DFT results

| Crystal | Space group | Case | Method | Remark | Lowest migration barrier over all orientations under +2% biaxial strain in the (001) plane [eV] |
|---|---|---|---|---|---|
| zinc-blende AlAs | F-43m | Ti migration by the vacancy mechanism, path: the lowest for long-range travel, on Al's site, paired with a vacancy of Al, charge -2 | r²SCAN | it may have changed its form; not checked against measurements | 1.600 |